Calculated properties

When GeSi2C2Sn (Cm) (+1% uniaxial strain along [010]) is calculated with SCAN, the mean density of states in a window of roughly ±0.2 eV centred on EF is 0.035 states/eV per atom.

We ran PBEsol on Li2Ni3Ga (R-3m) (-1% biaxial strain in the (10-10) plane) and found that its mean density of states in a window of roughly ±0.2 eV centred on EF is 0.591 states/eV per atom, its strain energy per atom is 1.757 meV per atom and its average of the two in-plane principal stresses (tension taken as positive) is -2.135 GPa.

We ran r²SCAN on ScTiC2 (R-3m, #166) (uniaxial strain ε = +2% along [0001]) and found that its mean density of states in a window of roughly ±0.2 eV centred on EF is 0.413 states/eV per atom and its mean carrier speed at the Fermi energy is 5.959 10⁵ m/s.

We ran PBEsol on ordered Zr0.5Ti0.5N (R-3m, #166) and found that its mean density of states in a window of roughly ±0.2 eV centred on EF is 0.405 states/eV per atom.

When Bi2TiAlO6 (Fm-3m, #225) (at p = 6 GPa) is calculated with revTPSS (remark: doubtful), the mean density of states in a window of roughly ±0.2 eV centred on EF is 0.323 states/eV per atom.

We ran PBE on ZrWC (Ima2, #46) and found that its mean density of states in a window of roughly ±0.2 eV centred on EF is 0.465 states/eV per atom.

When Mo3CrN4 (P2/m, #10) (+1% equibiaxial strain in (001)) is calculated with PBEsol (remark: doubtful), the mean density of states in a window of roughly ±0.2 eV centred on EF is 0.528 states/eV per atom, the strain energy per atom is 3.908 meV per atom and the average of the two in-plane principal stresses (tension taken as positive) is 6.891 GPa.

We ran revPBE on Sc2Co2N3Cl3 (P-6m2, #187) (remark: not the ground state) and found that its mean density of states in a window of roughly ±0.2 eV centred on EF is 0.791 states/eV per atom, its electron spin polarization in an energy window around EF is -41.24 % and its highest spin moment of any atom is 2.176 μ_B.

We ran PBE on Pd5IrGeSi2 (Amm2, #38) (+3% equibiaxial strain in (010)) and found that its mean density of states in a window of roughly ±0.2 eV centred on EF is 0.367 states/eV per atom, its strain energy per atom is 8.367 meV per atom and its average of the two in-plane principal stresses (tension taken as positive) is 3.492 GPa.

We ran PBE on KCuVN2 (P-4m2, #115) (uniaxial strain ε = -2% along [110]) and found that its mean density of states in a window of roughly ±0.2 eV centred on EF is 0.344 states/eV per atom, its electron spin polarization in an energy window around EF is 47.90 % and its highest spin moment of any atom is 0.853 μ_B.

When rock-salt InP (Fm-3m) is calculated with PBE, the mean density of states in a window of roughly ±0.2 eV centred on EF is 0.556 states/eV per atom, the mean carrier speed at the Fermi energy is 7.052 10⁵ m/s, the Hill-averaged shear modulus GH is 35.34 GPa, the VRH-averaged elastic modulus E is 91.52 GPa and the relative energy vs. the sphalerite-type polymorph is 243.8 meV per atom. When InP (F-43m) is measured, the shear modulus is 33 GPa and the Young's modulus is 89 GPa.

When Au2CuIn (Pmm2) (on the lattice of Au2AgIn) is calculated with rev-vdW-DF2, the mean density of states in a window of roughly ±0.2 eV centred on EF is 0.291 states/eV per atom and the mean carrier speed at the Fermi energy is 11.03 10⁵ m/s.

When R8 Ge (R-3, #148) (+3% equibiaxial strain in (0001)) is calculated with PBEsol, the mean density of states in a window of roughly ±0.2 eV centred on EF is 0.169 states/eV per atom.

When PdCoB2 (I-4m2, #119) is calculated with LDA, the mean density of states in a window of roughly ±0.2 eV centred on EF is 0.286 states/eV per atom.

When Zn2PbP2 (P-4m2) is calculated with LDA, the mean density of states in a window of roughly ±0.2 eV centred on EF is 0.467 states/eV per atom.

We ran r²SCAN+SOC on alpha-Sn (-1.5% equibiaxial strain in (001)) and found that its mean density of states in a window of roughly ±0.2 eV centred on EF is 0.037 states/eV per atom.